{"compound": "Hf(NMe2)4 adsorbed on AlN(0001), with three F for every four top Al atoms", "system": "coverage 1.00 per nm², intact", "method": "HSE06-D3//r2SCAN+rVV10", "remark": "not checked against measurements; partly dissociated, with a bond stretched by over 18%; the slab has an unscreened polarization field; a bond of the surface opens", "adsorption energy E_ads (negative = exothermic) [eV]": -5.30}
{"compound": "MoCl5 adsorbed on Mo(321) precovered with 10.8 O per nm²", "system": "1.11 nm² cell", "method": "RPBE//rev-vdW-DF2", "remark": "the same calculation in rev-vdW-DF2 missed its lab check on clean surfaces; the layer rearranges into a higher form than its reference, and a lower one may exist; an adsorbed state may be short-lived; it may split as it lands", "E_ads (negative if bound) [eV]": -1.08}
{"compound": "Ru(CO)4 adsorbed on Ru/Si-terminated CsCl-type RuSi(110) precovered with 16.5 Ru per nm²", "system": "0.97 nm² cell", "method": "r2SCAN+rVV10//rev-vdW-DF2", "remark": "the same calculation in rev-vdW-DF2 missed its lab check on clean surfaces; the program warned about an electronic state; an adsorbed state may be short-lived; it may split as it lands", "E_ads (negative if bound) [eV]": -6.30}
{"compound": "SiH₃CH₃ on the Co/Si-terminated (100) surface of CoSi at an initial CH₂CHCH₂ coverage of 3.4 nm⁻²", "system": "1.17 nm² cell", "method": "rev-vdW-DF2", "remark": "this method missed its lab check on clean surfaces; the layer rearranges into a higher form than its reference, and a lower one may exist", "E_ads (negative if bound) [eV]": -0.70}
{"compound": "MeCpH adsorbed on Hf/N-terminated HfN(100)", "system": "MeCpH: 1-methylcyclopentadiene", "method": "optB88-vdW//rev-vdW-DF2", "remark": "the same calculation in rev-vdW-DF2 missed its lab check", "E_ads (negative if bound) [eV]": -1.88, "E_f (vs. CH₄(g), H₂(g)) [eV]": 4.57}
{"compound": "HfCp(NMe2)3 adsorbed on hydroxylated bixbyite In2O3(111), with 3.4 bridging OH per nm²", "system": "coverage 0.56 per nm², intact", "method": "ωB97M-V//r2SCAN+rVV10", "remark": "not checked against measurements; a bond of the surface opens", "adsorption energy E_ads (negative = exothermic) [eV]": -1.60}
{"compound": "SiHCl3 adsorbed on bare GaAs(110)", "system": "coverage 0.74 per nm², intact", "method": "ωB97M-V//r2SCAN+rVV10", "remark": "the same calculation in r2SCAN+rVV10 missed its lab check; at best metastable, as a reacted form is lower in r2SCAN+rVV10", "adsorption energy E_ads (negative = exothermic) [eV]": -0.60}
{"compound": "RhH(PF₃)₄ on PF₃/Rh(111) at a precoverage of 1.9 PF₃/nm²", "system": "1.57 nm² cell", "method": "rev-vdW-DF2", "remark": "this method missed its lab check on clean surfaces", "E_ads (negative if bound) [eV]": -1.90}